Computed values

With RPBE on r2SCAN geometries, we obtain for a Mg-for-Al substitution (Mg_Al) in Al3 Ni2 (P-3m1, no. 164) (lowest-energy inequivalent site, rich limits bounded by the elemental phases or spontaneous vacancy formation, competing compounds not considered) (remark: not checked against measurements) a Mg impurity formation energy in the Ni-rich limit, referenced to bulk Mg of 0.01 eV and a Mg impurity formation energy in the Al-rich limit, referenced to bulk Mg of 1.00 eV. With PBEsol on r2SCAN geometries, we obtain for Mo on Ru's site in RuSi (Pm-3m) (rich limits set by the pure elements or spontaneous vacancies, ignoring other compounds) (remark: not checked against measurements; may not be converged with the cell's size) a Mo impurity formation energy in the Ru-rich limit, referenced to bulk Mo of 0.17 eV and a Mo impurity formation energy in the Si-rich limit, referenced to bulk Mo of -0.75 eV.